[r2SCAN meta-GGA] Ti2AlC (No. 194), MAX phase, tensile loading along [10-10] under uniaxial-stress conditions (remark: past the first instability in r2SCAN): d(Ti–C) of the most stretched bond at tensile strain ε = 15% = 2.351 angstrom, d(Ti–C) of the most stretched bond at tensile strain ε = 17.5% = 2.403 angstrom, d(Ti–C) of the most stretched bond at tensile strain ε = 20% = 2.462 angstrom, d(Ti–C) of the most stretched bond at tensile strain ε = 22.5% = 2.523 angstrom, d(Ti–C) of the most stretched bond at tensile strain ε = 25% = 2.586 angstrom